First-principles data

r²SCAN run on monoclinic Ba2EuS7 (C2, #5) finished: calculated density = 4.14 g/cm3, formation energy ΔEcp relative to the most competing phases = 105 meV per atom, cohesion energy = 4.12 eV atom⁻¹, DOS at the Fermi level = 0.17 per eV per atom